With r2SCAN meta-GGA, we obtain for C38H24Si38 glass (density 2.109 g/cm³) (remark: a learned potential made the glass) a static relative permittivity εr of 7.95.
Calculations on Si52N48 glass (density 2.875 g/cm³) with r2SCAN meta-GGA (remark: a learned potential made the glass) yield a static relative permittivity εr of 10.2.
Calculations on amorphous Al55B45 oxynitride with 28% N with r2SCAN meta-GGA (remark: a learned potential made the glass) yield a static relative permittivity εr of 7.39.
With r2SCAN meta-GGA, we obtain for amorphous Ge79Zr12Ti9 oxide (remark: a learned potential made the glass) a static relative permittivity εr of 7.45.
Calculations on B2O3–BaO–ZrO2 glass (44.9 mol% B2O3, 47.8 mol% BaO, 7.2 mol% ZrO2) with r2SCAN meta-GGA (remark: a learned potential made the glass) yield a static relative permittivity εr of 9.06.
With r2SCAN meta-GGA, we obtain for amorphous Hf65Al24Ta11 oxide (remark: a learned potential made the glass) a static relative permittivity εr of 15.9.
Calculations on La0.53Al0.29Sr0.18O1.1N0.21 glass with r2SCAN meta-GGA (remark: a learned potential made the glass) yield a static relative permittivity εr of 19.1.
With r2SCAN meta-GGA, we obtain for Al2O3–K2O–SiO2 glass (47.5 mol% Al2O3, 22 mol% K2O, 30.5 mol% SiO2) (remark: a learned potential made the glass) a static relative permittivity εr of 6.80.
With r2SCAN meta-GGA, we obtain for Al0.51Ba0.39Hf0.1O0.86N0.33 glass (remark: a learned potential made the glass) a static relative permittivity εr of 12.6.
With r2SCAN meta-GGA, we obtain for Ge25As14Se61 glass (at.%) (remark: a learned potential made the glass) a static relative permittivity εr of 9.71.
With r2SCAN meta-GGA, we obtain for amorphous Si50Ca26B13Y11 oxide (remark: a learned potential made the glass) a static relative permittivity εr of 7.84.
With r2SCAN meta-GGA, we obtain for Ge28Si23Se49 glass (at.%) (remark: a learned potential made the glass) a static relative permittivity εr of 10.8.
Calculations on amorphous Si30S36Te34 with r2SCAN meta-GGA (remark: a learned potential made the glass) yield a static relative permittivity εr of 7.20.
Calculations on La2O3–TiO2–Al2O3 glass (44.5 mol% La2O3, 43.8 mol% TiO2, 11.7 mol% Al2O3) with r2SCAN meta-GGA (remark: a learned potential made the glass) yield a static relative permittivity εr of 22.4.
With r2SCAN meta-GGA, we obtain for Ge40Se28S32 glass (at.%) (remark: a learned potential made the glass) a static relative permittivity εr of 12.6.
With r2SCAN meta-GGA, we obtain for amorphous Zr71Ti14Al9Hf6 oxide (remark: a learned potential made the glass) a static relative permittivity εr of 24.0.
With r2SCAN meta-GGA, we obtain for Al2O3–SiO2–Li2O–SrO glass (39 mol% Al2O3, 41.2 mol% SiO2, 8.1 mol% Li2O, 11.8 mol% SrO) (remark: a learned potential made the glass) a static relative permittivity εr of 7.03.
With r2SCAN meta-GGA, we obtain for B5H33N7Si55 glass (density 2.171 g/cm³) (remark: a learned potential made the glass) a static relative permittivity εr of 11.5.
Calculations on Ge20Si22Te58 glass (at.%) with r2SCAN meta-GGA (remark: a learned potential made the glass) yield a static relative permittivity εr of 16.1.
With r2SCAN meta-GGA, we obtain for Ge32As27Te27S14 glass (at.%) (remark: a learned potential made the glass) a static relative permittivity εr of 19.0.
With r2SCAN meta-GGA, we obtain for SnO2–MgO–ZnO glass (58 mol% SnO2, 30 mol% MgO, 12 mol% ZnO) (remark: a learned potential made the glass) a static relative permittivity εr of 13.6.
Calculations on amorphous Al57Si35Na8 oxide with r2SCAN meta-GGA (remark: a learned potential made the glass) yield a static relative permittivity εr of 6.67.
Calculations on amorphous Ta85Ba8Hf7 oxide with r2SCAN meta-GGA (remark: a learned potential made the glass) yield a static relative permittivity εr of 18.2.
With r2SCAN meta-GGA, we obtain for La2O3–HfO2–ZrO2–SiO2 glass (20.5 mol% La2O3, 37.3 mol% HfO2, 30.1 mol% ZrO2, 12 mol% SiO2) (remark: a learned potential made the glass) a static relative permittivity εr of 20.9.